formula  space group  system  method  remark  result
pristine (10-10) facet of β-phase Si3N4  -  etch step COF2(g) → COF (on 1 N) + F (on 1 Si) (COF2 breaking its C-F bond), simulation cell of 1.32 nm²  rev-vdW-DF2//r2SCAN+rVV10  not checked against measurements; a higher saddle may lie on the way; a lower path may exist  activation energy from the adsorbed state 0.64 eV; relative TS energy (separated reactants = 0) -0.21 eV; reverse barrier height 1.72 eV
hexagonal GaN  P6_3mc  Ga PKA, wurtzite, PKA bonded to 4 N, 192-atom supercell at 0 K, launched toward a bonded neighbor about 3° off that bond axis, 3° from the direction to a bonded neighbor, 108° from the c axis, impact parameter 0.1 Å with the N atom 1.9 Å ahead, single trajectory at a PKA energy of 27.1 eV  r2SCAN molecular dynamics  -  displacement of the primary knock-on atom from its lattice site at 5.2 fs 0.44 Å; displacement of the primary knock-on atom from its lattice site at 7.81 fs 0.64 Å; displacement of the primary knock-on atom from its lattice site at 11.68 fs 0.89 Å; displacement of the primary knock-on atom from its lattice site at 17.33 fs 1.16 Å; displacement of the primary knock-on atom from its lattice site at 26.34 fs 1.50 Å; displacement of the primary knock-on atom from its lattice site at 39.35 fs 1.85 Å
a-SiO2 (free OH areal density 1.4 nm⁻²)  -  one impact of a neutral 5 eV O atom, incident along the normal, aimed at a point 0.1 Å from the highest Si atom, on a line that passes 1.28 Å from O at the top and 1.96 Å from H 0.1 Å above the top, slab at 0 K, at the moment of the greatest force on the projectile  r2SCAN molecular dynamics  one trajectory, not a mean; a learned potential made the glass  force acting on the projectile 14.2 eV/Å; instantaneous distance of the projectile from the nearest silicon atom 1.45 Å; depth of the impinging particle referenced to the topmost atom of the host (positive downwards) -0.48 Å; projectile kinetic energy E_k 0.83 eV
Ni(CO)4 adsorbed on Ni/Si-terminated NiSi(111) precovered with 2.6 N(CH3)2 per nm²  -  1.16 nm² cell  rev-vdW-DF2  this method missed its lab check on clean surfaces; an adsorbed state may be short-lived; it binds differently on the clean surface  E_ads − E_ads(clean surface), positive if weaker 0.83 eV
β-Ga2O3  C2/m  Al on Ga's site next to Zr on Ga's site, charge +1, on the Ga site with 6 O at 1.94 to 2.07 Å  r2SCAN  -  Bader charge on a single Ga atom at 4.3 Å from the defect centre 1.92 e; Bader charge on a single Ga atom at 4.5 Å from the defect centre 2.00 e; Bader charge on a single Ga atom at 4.7 Å from the defect centre 2.00 e
yttrium-doped HfO2 in the polar Pca2_1 phase, Y on 6.25% of cation sites with compensating V_O on 1.56% of O sites  -  (001) layer biaxially strained by +3%, one Hf30Y2O63 quasirandom cell, no configurational averaging  r2SCAN+rVV10  -  average in-plane stress (positive = tensile, negative = compressive) 11.2 GPa
amorphous InGaZnO_x (In/Ga/Zn molar ratio 2/1/1)  -  In atom (neighbours O at 2.08, 2.11, 2.12, 2.13 and 2.17 Å; nearest metal Zn at 2.96 Å; 2.32 Å from the defect) at an O vacancy (charge +2; the missing O was bonded to 2 In and 1 Ga; nearest metals In at 2.0 Å, In at 2.3 Å, Ga at 2.5 Å, In at 3.1 Å and In at 3.4 Å)  LAK on r2SCAN geometries  such values missed their lab check, which had only other elements; a learned potential made the glass; includes a lasting rearrangement of the glass  ¹¹⁵In C_Q 254 MHz; EFG asymmetry parameter η 0.62
gas-phase ligand exchange between BBr3 and TiCl4 to form BBr2Cl and TiBrCl3  -  -  ωB97X-D3(BJ)  -  singlet TS entropy with respect to the isolated reactants (step 1 of 2, 298 K, 1 bar) -160.3 J/(mol K); ZPE(TS) − ΣZPE(separated reactants) for step 1 of 2 on the singlet path 0.4 kJ/mol